Formula, Symmetry, Case, Theory, Remark, Result
amorphous In-Ga-Zn-O (In:Ga:Zn = 5:1:3), -, "Ga atom (neighbours O at 1.80, 1.86 and 1.87 Å; H at 1.70 Å; nearest metal In at 2.95 Å; 1.7 Å from the defect) at an O vacancy holding one H (charge +1; as H on metal; the missing O was bonded to 2 In, 1 Ga and 1 Zn; nearest metals Ga at 2.0 Å, In at 2.3 Å, In at 2.5 Å, Zn at 2.5 Å and In at 3.4 Å)", r2SCAN, "not checked against measurements; a learned potential made the glass; without the cell's charged background, about 0.2 eV higher per unit of positive charge; with the core hole its sign may differ", "ΔEB(Ga 1s, initial state) with respect to the pristine-film Ga average 0.45 eV; Ga 1s BE shift (initial state only, same atom, defective minus pristine) 0.26 eV"
reaction SiClOH* → OH* + SiCl* on Mo/Si-terminated tetragonal MoSi2(110), -, -, harmonic transition-state theory on optB88-vdW//rev-vdW-DF2, the same calculation in rev-vdW-DF2 missed its lab check on barriers, log10 k_fwd (s⁻¹) at 200 °C 2.6; log10 k_fwd (s⁻¹) at 300 °C 4.2; log10 k_fwd (s⁻¹) at 400 °C 5.3; log10 of the reverse reaction rate per site in s⁻¹ at unit coverages and 300 °C 6.5
gaseous Al(SiMe3)Cl⁻, -, anion of: chloro(trimethylsilyl)aluminium, ωB97M-V//ωB97X-D3(BJ), -, lowest-energy spin multiplicity 1
gas-phase reaction AlHMe2 + HF → AlMe2F + H2, -, -, ωB97M-V, not checked against measurements; the reactants first form a complex; the barrier from the reactants' complex may be much higher, "apparent enthalpy barrier of the single step at 298 K, relative to infinitely separated reactants -39.8 kJ mol⁻¹; Gibbs free energy of activation at 298 K and 1 bar (one step, relative to separated reactants) 2 kJ mol⁻¹; Gibbs free energy of activation at 500 K and 1 bar (one step, relative to separated reactants) 31 kJ mol⁻¹; Gibbs free energy of activation at 700 K and 1 bar (one step, relative to separated reactants) 60 kJ mol⁻¹; activation entropy at 298 K and 1 bar for a single step, relative to separated reactants -141 J/(mol K)"
amorphous Al2O3 capped with amorphous HfO2, -, model's 2 O atoms bonded to two Al and two Hf in the amorphous HfO2 in a stack, PBEsol on HSE06 geometries, atoms' shifts narrowly missed their lab check; one small model of the interface, "mean initial-state ΔBE(O 1s) relative to the a-HfO2 interior average 0.64 eV; minimum O 1s binding-energy shift in the initial-state approximation, referenced to the mean line inside the amorphous HfO2 layer 0.59 eV; highest initial-state O 1s CLS from the average line in the interior of the amorphous HfO2 0.68 eV"
Ca-Ti co-doped wurtzite AlN with 16.7% Ca and 16.7% Ti on the cation sites, -, "(0001) film, εxx = εyy = 0%, single SQS cell (Al32Ca8Ti8N48)", LDA, not checked against measurements, cell length a 3.229 Å; unit-cell edge c 5.040 Å
ScIr3B, Pm-3m, cell and coordinates from the r²SCAN meta-GGA, LAK, -, ρ₀λ product (constant mean free path approximation) 14.3 ×10⁻¹⁶ Ω m²
gas-phase reaction MoO2Cl2(py) → MoO2Cl2 + pyridine, -, py: pyridine, CCSD(T)//PBE0-D3(BJ), -, bond dissociation enthalpy at 298 K 81.6 kJ mol⁻¹
amorphous Ga-Zn oxide (Ga:Zn = 1:5), -, "O atom (bonded to 4 Zn; 2.81 Å from the defect) at an O vacancy (charge 0; the missing O was bonded to 2 Ga and 1 Zn; nearest metals Ga at 1.4 Å, Ga at 1.6 Å, Zn at 1.7 Å, Zn at 3.3 Å and Zn at 3.4 Å)", HSE06 on r2SCAN geometries, such values missed their lab check; a learned potential made the glass, ¹⁷O quadrupolar coupling constant C_Q 1.71 MHz
gaseous AsS⁺, -, "singlet, cation of: arsenic monosulfide", ωB97X-D3(BJ), -, ZPVE 0.045 eV; ω_harm 729 cm⁻¹
solid Ga(C14H26N3)(Et)2 (C14H26N3 has SMILES CC(C)(C)NCc1ccc(CNC(C)(C)C)[n-]1), -, "molecular solid, P21/c, 4 f.u. per primitive cell, assumed isostructural with the aluminum analogue", rev-vdW-DF2, -, d_avg(Ga–N) 2.093 Å; d_avg(Ga–C) 1.987 Å; shortest intermolecular carbon–hydrogen contact distance 2.48 Å; shortest intermolecular H···H distance 2.12 Å; shortest intermolecular C···C distance 3.60 Å; shortest intermolecular gallium–carbon contact distance 4.31 Å
atomic H coadsorbed with 12.6 preadsorbed O atoms per nm² on Ru(0001), -, A = 1.59 nm², rev-vdW-DF2, -, net QTAIM charge on the adsorbate -0.15 e; ΔΦ_ads -0.04 eV; highest unscaled harmonic adsorbate frequency ω_max 1224 cm⁻¹
a free-standing (101) film of 8 cation layers cut from polar orthorhombic (Pca21) HfO2, -, "polar axis c, at -1.5% biaxial strain, with 1 × (OH⁻ added on the positive face and H⁺ added on the negative face) per 35 Å² cell", r2SCAN+rVV10, not checked against measurements, cation layer 7–8 spacing change vs. bulk (layer 1 at the positive polar face) -10.0 %
Ru(chd)(CO)3 adsorbed on Al-terminated RuAl(100), -, "chd: 1,3-cyclohexadiene", rev-vdW-DF2, "an adsorbed state has a lower form, perhaps behind a barrier", "shortest C-Al distance (adsorbate C, surface Al) 2.06 Å; shortest O-Al distance (adsorbate O, surface Al) 1.92 Å; d_max(Ru-C) within the adsorbate 2.25 Å; d_max(C-C) within the adsorbate 1.53 Å; d_max(C-O) within the adsorbate 1.29 Å"
Ir(acac)3* + O* → Ir(CH3C(O)CC(CH3)O)(acac)2* + OH* on Ir(211), -, acac: acetylacetonate, r2SCAN+rVV10//rev-vdW-DF2, this method puts whole depositions too far uphill, reaction energy with each species adsorbed separately -1.57 eV
zinc-blende Si0.5Ge0.5, F-43m, "(V_Si + C_Si) complex, chemically ordered alloy, total spin moment of 1 μ_B in the -1 charge state and 0 μ_B in the -2 charge state", HSE06, the spin is unsure; the same atoms are lower as another defect; a lower electronic state was found; such energies were too low in their lab check, "vertical emission energy for radiative electron capture at charge state -1 0.23 eV; vertical photoionization energy for electron emission from charge state -2 0.49 eV; vertical transition energy for radiative hole capture, initial charge state -2 0.60 eV; optical ionization energy (vertical) for hole detrapping from charge -1 0.86 eV"
a-In-Ga-O (cation ratio In:Ga = 1:5), -, "Ga atom (bonded to 5 O; to 6 O without the defect; 3.72 Å from the defect) at interstitial H (charge -1; as H on metal; nearest metals Ga at 1.5 Å, Ga at 2.5 Å, In at 2.5 Å, Ga at 3.0 Å and Ga at 3.2 Å)", LAK on r2SCAN geometries, such values missed their lab check; a learned potential made the glass; usually not the lowest form at this charge; includes a lasting rearrangement of the glass, ⁷¹Ga quadrupole coupling constant (C_Q) -9.7 MHz
"cleavage of fluorine from surface-bound SiCl2F, with SiCl2 and F both staying adsorbed, on CoSi2(111) terminated by silicon", -, -, rev-vdW-DF2, -, F-Si separation at the saddle point for the dissociating bond 2.41 Å; magnitude of the imaginary frequency at the transition state in the rigid-slab approximation 91 cm⁻¹; net Bader charge of the adsorbate at the transition state -0.61 e; zero-point energy correction to the forward activation energy -0.03 eV
reactant complex of the gas-phase reaction HfCpCl3 + Si(NH2)3 → HfCpCl2 + SiCl(NH2)3, -, "doublet; second reactant: a molecular model of a K centre, which is a threefold Si with an unpaired electron; surface modeled: silicon nitride", ωB97M-V//ωB97X-D3(BJ), not checked against measurements; strong spin-orbit coupling is left out, 298 K enthalpy referenced to the isolated reactants -116.6 kJ mol⁻¹
single V atom on freestanding 1T-PtSe2 monolayer with two Se vacancies at nearest sites on opposite faces, -, -, HSE06+rVV10 on r2SCAN+rVV10 geometries, the same calculation in r2SCAN+rVV10 missed its lab check; may not be converged, penetration transition-state energy vs. free atom -4.27 eV; ETS for penetration vs. adatom on the pristine sheet -1.57 eV
rutile TiO2 with 2 Y_Ti and 1 V_O per 8-f.u. cell, -, "lowest in energy of the configurations sampled, (110) film fully strained on IrO2, Cm structure, undistorted rutile axes a ≤ b, monodomain at 0 K with strain held fixed", PBEsol, "the same calculation in r2SCAN+rVV10 missed its lab check; the rutile cell is partly reconstructed; functionals disagree on how polar it is; for one orientation of the dopants; the cell is polar, so this may be a frozen ferroelectric's response; undoped rutile TiO2 comes out much too soft", cross-plane relative permittivity εr from the D–E chord between ±1 MV/cm 16.1; electric-field-induced polarisation at 1 MV/cm along the stiffer of the two film-normal directions 1.33 μC/cm²; energy-storage density W at 1 MV/cm normal to the film in the stiffer sense 0.66 J/cm³
Mn substituting for Si at the coincidence interface of C54 TiSi2(001) with Si-terminated 3C-SiC(111), -, "one solute atom per 0.59 nm², matched at 3:7 surface cells, rotated by 10.7°, SiC strained by 1.6% and 1%, with a the shortest axis and c the longest", RPBE, "the same calculation in r2SCAN missed its lab check; an idealized interface, with no sites tried inside the SiC", "Rice-Wang embrittlement energy per solute atom, signed negative for embrittlers and positive for cohesion enhancers, solute ending up on the TiSi2 fracture surface 0.49 eV"
a-Ga-Zn-O (cation ratio Ga:Zn = 2:1), -, "Ga atom (neighbours O at 1.87, 1.87, 1.98 and 2.12 Å; H at 1.73 Å; nearest metal Zn at 3.02 Å; 1.63 Å from the defect) at an O vacancy holding two H (charge +2; as one H on metal and a hydroxyl; the missing O was bonded to 3 Ga; nearest metals Ga at 1.6 Å, Ga at 2.0 Å, Ga at 2.3 Å, Zn at 3.1 Å and Ga at 3.2 Å)", LAK ΔSCF on r2SCAN geometries, "not checked against measurements; a learned potential made the glass; without the cell's charged background, about 0.2 eV higher per unit of positive charge", "Ga 2p chemical shift in binding energy, referenced to the average of all Ga sites in the defect-free film 0.81 eV"
the reaction Rh(cod)(Cp)* → Rh(cyclo[CCHCHCHCH])(cod)* + H* on Rh(211), -, "cod: 1,5-cyclooctadiene", optB88-vdW//rev-vdW-DF2, this method puts whole depositions too far uphill, reaction energy with each species adsorbed separately -1.06 eV
2×1-reconstructed clean Si(001), -, "reaction C2H2(g) → C2H2* (addition to dangling bonds; one C atom bonds to each site) at the two atoms of one dimer (bare Si and bare Si), surface supercell of 2.36 nm²", r2SCAN+rVV10, this method missed its lab check on barriers; a barrierless path may exist, energy barrier measured from the adsorbed state 0.05 eV; ΔE‡ measured from the infinitely separated reactants -0.67 eV; activation energy for the back reaction 2.36 eV
"La–Gd co-doped polar o-phase ZrO2 (Pca2_1) with La on 6.25% and Gd on 6.25% of cation sites, compensated by vacancies on 3.12% of O sites", -, "unstressed, one Zr28La2Gd2O62 special quasi-random structure, single-domain, long axis labelled 1, positive 3 along the polarization relative to the fluorite parent phase", r2SCAN+rVV10, "not checked against measurements; the polar phase is strongly distorted; uncertain, as one strain is very soft; functionals disagree widely", piezoelectric strain coefficient d33 3.0 pm/V
gas-phase reaction W(iBu)F5 → WF5 + iBu, -, -, PBE0-D3(BJ), -, "bond dissociation enthalpy at 298 K 188.9 kJ mol⁻¹; reaction entropy ΔSr (298 K, 1 bar) 212 J/(mol K)"
free-standing (100) film of 6 cation layers cut from body-centred tetragonal (P42/mnm) GaN, -, "orientation referred to a 5.5 Å × 5.5 Å × 3.2 Å cell, 2×1 periodic cell, after adsorption of 2 H2O per 35 Å² on each face", r2SCAN+rVV10, not checked against measurements; sensitive to the arrangement of H; the k-mesh can miss a band edge, mean ionization potential (IP) of the top and bottom surfaces 4.71 eV; electron affinity averaged over both surfaces 2.33 eV; calculated bandgap (counting any surface states) 2.4 eV
gaseous HfClBr2⁻, -, "singlet, anion of: dibromochlorohafnium", PBE0-D3(BJ)//ωB97X-D3(BJ), -, S–T gap E_triplet − E_singlet (without ZPVE) 0.23 eV
gas-phase reaction [Ba(OMe)2]2 → 2 Ba(OMe)2, -, -, ωB97M-V//PBE0-D3(BJ), not checked against measurements, reaction enthalpy for dissociation at 298 K 204.5 kJ mol⁻¹; G(products) − G(reactants) at 298 K and 1 bar 143 kJ mol⁻¹; G(products) − G(reactants) at 500 K and 1 bar 99 kJ mol⁻¹; G(products) − G(reactants) at 700 K and 1 bar 55 kJ mol⁻¹
free pair of neutral nickel and zirconium atoms, -, "lowest electronic state found, relative to the separated-atom limit", scalar-relativistic CCSD(T), not checked against measurements, potential energy of interaction with the atoms 1.6 Å apart 2.060 eV; potential energy of interaction with the atoms 1.8 Å apart -1.377 eV
gas-phase reaction SiH2I2 + HF → SiHFI2 + H2, -, -, CCSD(T)//PBE0-D3(BJ), not checked against measurements; the barrier from the reactants' complex may be much higher, "apparent enthalpy barrier of the single step at 298 K, relative to infinitely separated reactants 140.6 kJ mol⁻¹"